Simulation summary

RhSi (Pnma, #62), migration of the I interstitial, at the highest saddle along [010] from the kick-out minimum (I in the Si site), I with 5 Rh and 4 Si nearest neighbours, displaced Rh and Si host atoms
functional: r²SCAN
remark: rough, from a coarse k-mesh
relaxation volume: 34.1 Å^3

cubic Y$_2$O$_3$ (Ia-3, #206), point defect Ga$_{\mathrm{i}}$, at the energy minimum of the migration path
functional: PBEsol
remark: not checked against measurements
V$_{rel}$ (q = +3, E$_F$ = VBM): 16.1 Å^3
relaxation volume in charge state +3 with the Fermi level at the conduction band minimum: 28.4 Å^3

rhombohedral LaAlO$_3$, point defect Li$_{\mathrm{i}}$, at the energy minimum of the migration path
functional: r²SCAN
remark: rough, as the host's stress is far from linear; depends on the cell's size; not checked against measurements
V$_{rel}$ (q = +1, E$_F$ = VBM): 7.2 Å^3
relaxation volume in charge state +1 with the Fermi level at the conduction band minimum: 6.2 Å^3

4H-SiC (P6$_3$mc, #186), point defect Nb$_{\mathrm{Si}}$, most favourable atomic arrangement for each defect charge
functional: r²SCAN
remark: not checked against measurements
V$_{rel}$ (q = +1, E$_F$ = VBM): 7.3 Å^3
relaxation volume in charge state +1 with the Fermi level at the conduction band minimum: 7.6 Å^3
dE_f/dε_∥ ((001) biaxial strain, tension positive, charge state +1, E$_F$ = E$_{VBM}$): -266 meV/%
formation energy change per unit tensile strain under [100] uniaxial stress, q = +1, E$_F$ at the valence band maximum: -106 meV/%

wurtzite BeO (P6$_3$mc, #186), Li$_{\mathrm{Be}}$–V$_{\mathrm{Be}}$ complex, most favourable atomic arrangement for each defect charge
functional: HSE06
remark: not checked against measurements
V$_{rel}$ (q = 0): 7.1 Å^3
strain derivative of the formation energy in charge state 0 under tensile biaxial strain in the (001) plane: -173 meV/%
lowest slope of formation energy vs. tensile strain among defect orientations, uniaxial stress along [100], charge 0: -68 meV/%
maximum ∂E$_{form}$/∂ε over orientations, uniaxial tension along [100] with lateral relaxation, charge state 0: -60 meV/%

cubic Sc$_2$O$_3$ (Ia-3, #206), Al$_{\mathrm{Sc}}$–F$_{\mathrm{O}}$ complex, most favourable atomic arrangement for each defect charge
functional: DD-r²SCAN
remark: not checked against measurements
V$_{rel}$ (q = 0): -5.8 Å^3

hexagonal GaN, Sn$_{\mathrm{Ga}}$–V$_{\mathrm{Ga}}$ complex, most favourable atomic arrangement for each defect charge
functional: DD-r²SCAN
remark: not checked against measurements
V$_{rel}$ (q = 0): 8.2 Å^3
strain derivative of the formation energy in charge state 0 under tensile biaxial strain in the (001) plane: -185 meV/%
lowest slope of formation energy vs. tensile strain among defect orientations, uniaxial stress along [100], charge 0: -65 meV/%
maximum ∂E$_{form}$/∂ε over orientations, uniaxial tension along [100] with lateral relaxation, charge state 0: -56 meV/%

HfZrO$_4$ (Pc, #7), Al$_{\mathrm{Hf}}$–Ti$_{\mathrm{Hf}}$ complex, chemically ordered alloy, most stable configuration at every charge state
functional: HSE06
remark: not checked against measurements
V$_{rel}$ (q = -1, E$_F$ = VBM): -4.6 Å^3
relaxation volume in charge state -1 with the Fermi level at the conduction band minimum: -6.3 Å^3
dE_f/dε_∥ ((001) biaxial strain, tension positive, charge state -1, E$_F$ = E$_{VBM}$): 44 meV/%
formation energy change per unit tensile strain under [100] uniaxial stress, q = -1, E$_F$ at the valence band maximum: -37 meV/%

low quartz (SiO$_2$), Ge$_{\mathrm{Si}}$–S$_{\mathrm{O}}$ complex, most favourable atomic arrangement for each defect charge
functional: r²SCAN
remark: not checked against measurements
V$_{rel}$ (q = +1, E$_F$ = VBM): 14.5 Å^3
relaxation volume in charge state +1 with the Fermi level at the conduction band minimum: 29.4 Å^3

zinc-blende CdTe (F-43m), F on Te's site next to a vacancy of Cd, in its lowest form at each charge
functional: r²SCAN
remark: not checked against measurements
V$_{rel}$ (q = -1, E$_F$ = VBM): -30.7 Å^3
relaxation volume in charge state -1 with the Fermi level at the conduction band minimum: -43.4 Å^3
minimum dE_f/dε over defect orientations for biaxial tensile strain in the (001) plane, q = -1, E$_F$ at the VBM: 36 meV/%
biaxial strain coefficient of the defect formation energy ((001) plane, tensile positive), highest value over all orientations, charge state -1, Fermi energy at the valence-band edge: 79 meV/%
dE_f/dε for uniaxial stress ∥ [110] (ε > 0 in tension, q = -1, E$_F$ = E$_{VBM}$, min. over orientations): 18 meV/%
max ∂E$_{form}$/∂ε for [110] uniaxial stress, tension positive, maximum taken over orientations, charge state q = -1, ε$_F$ = VBM: 61 meV/%

B1 MgO, Sc$_{\mathrm{Mg}}$–V$_{\mathrm{O}}$ complex, most favourable atomic arrangement for each defect charge
functional: r²SCAN
remark: not checked against measurements
V$_{rel}$ (q = 0): 7.7 Å^3

sapphire (Al$_2$O$_3$), C$_{\mathrm{Al}}$–V$_{\mathrm{Al}}$ complex, most favourable atomic arrangement for each defect charge
functional: HSEsol
remark: not checked against measurements
V$_{rel}$ (q = -2, E$_F$ = VBM): 5.4 Å^3
relaxation volume in charge state -2 with the Fermi level at the conduction band minimum: -10.4 Å^3
dE_f/dε_∥ ((001) biaxial strain, tension positive, charge state -2, E$_F$ = E$_{VBM}$): -168 meV/%
formation energy change per unit tensile strain under [100] uniaxial stress, q = -2, E$_F$ at the valence band maximum: -59 meV/%

monoclinic HfO2 (P21/c), Al on Hf's site next to S on O's site, in its lowest form at each charge
functional: HSE06
remark: not checked against measurements
V$_{rel}$ (q = -1, E$_F$ = VBM): 10.3 Å^3
relaxation volume in charge state -1 with the Fermi level at the conduction band minimum: 10.3 Å^3
dE_f/dε_∥ ((001) biaxial strain, tension positive, charge state -1, E$_F$ = E$_{VBM}$): -68 meV/%
formation energy change per unit tensile strain under [100] uniaxial stress, q = -1, E$_F$ at the valence band maximum: -71 meV/%

TiSi2 (Cmcm), S migration by the interstitial mechanism, on the way S takes a site of Si and pushes that atom out, at the highest saddle for diffusion in three dimensions, S next to 5 Si and 2 Ti, host Si displaced off the lattice sites
functional: r²SCAN
remark: rough, from a coarse k-mesh
relaxation volume: 26.2 Å^3

zinc-blende GaAs (F-43m), Te on As's site next to a vacancy of As, in the lowest form on its migration path
functional: r²SCAN
remark: a rival form or path lies close; this method missed its lab check
V$_{rel}$ (q = -2, E$_F$ = VBM): 0.7 Å^3
relaxation volume in charge state -2 with the Fermi level at the conduction band minimum: -34.8 Å^3

m-ZrO$_2$, Ti$_{\mathrm{Zr}}$–Y$_{\mathrm{Zr}}$ complex, most favourable atomic arrangement for each defect charge
functional: r²SCAN
remark: not checked against measurements
V$_{rel}$ (q = -1, E$_F$ = VBM): 2.9 Å^3
relaxation volume in charge state -1 with the Fermi level at the conduction band minimum: 2.8 Å^3
dE_f/dε_∥ ((001) biaxial strain, tension positive, charge state -1, E$_F$ = E$_{VBM}$): -12 meV/%
formation energy change per unit tensile strain under [100] uniaxial stress, q = -1, E$_F$ at the valence band maximum: -46 meV/%

RhAl (Pm-3m, #221), point defect Ar$_{\mathrm{i}}$, most stable position, Ar coordination: 2 Al + 4 Rh
functional: r²SCAN
remark: rough, from a coarse k-mesh
relaxation volume: 30.1 Å^3

WSi$_2$ (I4/mmm, #139), point defect Si$_{\mathrm{W}}$
functional: r²SCAN
relaxation volume in a 300-site supercell: 3.1 Å^3
Bader net charge of the silicon atom in the antisite defect: 0.03 e

rutile GeO$_2$ (P4$_2$/mnm, #136), Al$_{\mathrm{Ge}}$–V$_{\mathrm{O}}$ complex, most favourable atomic arrangement for each defect charge
functional: DD-r²SCAN
remark: not checked against measurements
V$_{rel}$ (q = -1, E$_F$ = VBM): 1.3 Å^3
relaxation volume in charge state -1 with the Fermi level at the conduction band minimum: -7.0 Å^3
dE_f/dε_∥ ((001) biaxial strain, tension positive, charge state -1, E$_F$ = E$_{VBM}$): -137 meV/%
formation energy change per unit tensile strain under [100] uniaxial stress, q = -1, E$_F$ at the valence band maximum: -36 meV/%

cubic diamond (C), B$_{\mathrm{C}}$–C$_{\mathrm{i}}$ complex, most favourable atomic arrangement for each defect charge
functional: DD-r²SCAN
V$_{rel}$ (q = 0): 11.4 Å^3
lowest (most negative or least positive) strain derivative of the formation energy among defect orientations, (001) biaxial tension, q = 0: -724 meV/%
largest (most positive or least negative) strain derivative of the formation energy among defect orientations, (001) biaxial tension, q = 0: -346 meV/%
lowest slope of formation energy vs. tensile strain among defect orientations, uniaxial stress along [110], charge 0: -505 meV/%
maximum ∂E$_{form}$/∂ε over orientations, uniaxial tension along [110] with lateral relaxation, charge state 0: -150 meV/%

diamond cubic Si (Fd-3m, #227), N$_{\mathrm{Si}}$–Te$_{\mathrm{Si}}$ complex, most favourable atomic arrangement for each defect charge
functional: HSE06
V$_{rel}$ (q = +1, E$_F$ = VBM): -9.8 Å^3
relaxation volume in charge state +1 with the Fermi level at the conduction band minimum: -12.6 Å^3
dE_f/dε_∥ ((001) biaxial strain, tension positive, charge state +1, E$_F$ = E$_{VBM}$): 75 meV/%
dE_f/dε for uniaxial stress ∥ [110] (ε > 0 in tension, q = +1, E$_F$ = E$_{VBM}$, min. over orientations): -44 meV/%
max ∂E$_{form}$/∂ε for [110] uniaxial stress, tension positive, maximum taken over orientations, charge state q = +1, ε$_F$ = VBM: 114 meV/%

wurtzite AlN, C$_{\mathrm{N}}$–Sc$_{\mathrm{Al}}$ complex, most favourable atomic arrangement for each defect charge
functional: DD-r²SCAN
remark: not checked against measurements
V$_{rel}$ (q = +3, E$_F$ = VBM): 14.2 Å^3
relaxation volume in charge state +3 with the Fermi level at the conduction band minimum: 35.3 Å^3
dE_f/dε_∥ ((001) biaxial strain, tension positive, charge state +3, E$_F$ = E$_{VBM}$): -124 meV/%
dE_f/dε for uniaxial stress ∥ [100] (ε > 0 in tension, q = +3, E$_F$ = E$_{VBM}$, min. over orientations): -65 meV/%
max ∂E$_{form}$/∂ε for [100] uniaxial stress, tension positive, maximum taken over orientations, charge state q = +3, ε$_F$ = VBM: -14 meV/%

W$_2$C (P-31m, #162), one N atom captured by the W monovacancy, N with 5 W and 2 C neighbors
functional: r²SCAN
remark: rough, from a coarse k-mesh
relaxation volume: -0.5 Å^3

BN (F-43m), Zr on B's site next to a vacancy of B, in the lowest form on its migration path
functional: PBEsol
remark: not checked against measurements
V$_{rel}$ (q = -2, E$_F$ = VBM): 16.0 Å^3
relaxation volume in charge state -2 with the Fermi level at the conduction band minimum: 15.1 Å^3